DFT results

- TiBr4 adsorbed on Si(100)-(2×1), with one Cl on each dimer atom, coverage 0.85 per nm², intact: r2SCAN+rVV10 surface preparation energy (distortion to the adsorption geometry) 0.00 eV, energy cost of distorting the adsorbate from its free geometry to its adsorbed geometry 0.00 eV, interaction energy between the distorted adsorbate and distorted surface -0.36 eV, adsorption energy contribution from nonlocal vdW correlation -0.27 eV, ΔE_ZPE on adsorption 0.01 eV, highest harmonic wavenumber of the adsorbate 396 cm^-1
- Cr(acac)3 adsorbed on α-cristobalite SiO2(101) with 4.9 single silanols per nm², intact molecule, surface coverage 0.61 nm^-2: r2SCAN+rVV10 surface preparation energy (distortion to the adsorption geometry) 0.29 eV, energy cost of distorting the adsorbate from its free geometry to its adsorbed geometry 0.11 eV, interaction energy between the distorted adsorbate and distorted surface -1.87 eV, adsorption energy contribution from nonlocal vdW correlation -0.65 eV
- CO on chlorine-terminated monoclinic HfO₂(1̄11) with terminal and bridging Cl densities of 2.3 and 6.9 per nm², intact molecule, surface coverage 0.76 nm^-2: r2SCAN+rVV10 surface preparation energy (distortion to the adsorption geometry) 0.00 eV, energy cost of distorting the adsorbate from its free geometry to its adsorbed geometry 0.00 eV, interaction energy between the distorted adsorbate and distorted surface -0.15 eV, adsorption energy contribution from nonlocal vdW correlation -0.09 eV, ΔE_ZPE on adsorption 0.02 eV, highest harmonic wavenumber of the adsorbate 2199 cm^-1